RPA, on RPBE's structures predicts that a (001) slab of VZrGe (P4/nmm, no. 129) (sites: 2) has an adsorption energy of CO in the RPA of -1.46 eV.